DFT results

compound  system  functional  remark  solute energy relative to that at its most favourable site in bulk Mo (negative values indicate a segregation tendency) [eV]
interstitial O at the asymmetric 52.2° grain boundary (3 -4 0)/(2 -11 10) (Σ75) in bcc Mo  site ranked 42 of 142 from the most stable by a learned potential, 0.67 solute atoms per nm²  PBEsol  not checked against measurements  -1.83